Computed values

[MACE-MPA-0 (machine-learned potential)] Nb2VCr [P4/mmm]: bulk modulus B = 195 GPa
[PBEsol] PdAg [P21/m], on the lattice of AuAg: bulk modulus B = 98 GPa
[r2SCAN] Ta3Zr2CN4 [P3m1]: bulk modulus B = 288 GPa
[PET-MAD-S 1.6 (machine-learned potential)] Lu3O4At [P4/mmm]: bulk modulus B = 68 GPa